Simulation summary

crystal	symmetry	functional	calculated VBM–CBM gap [eV]
RbCeScCl₆	C2/c, no. 15	HSE06	1.40
Cs₂BaSrF₆	P2₁/c, no. 14	HSE06	8.10
CaLa2Te4	Cmcm	r²SCAN+rVV10	1.03
CaV₄O₈	Cm, no. 8	HSE06	1.29